Computed values

Crystal; Symmetry; Method; Remark; Highest zone-center phonon [cm-1]
RhRb₄O₄; C2/m; r2SCAN meta-GGA; without LO-TO splitting; 649
CoFeMnSi; F-43m; MACE-MPA-0 (machine-learned potential); without LO-TO splitting; 309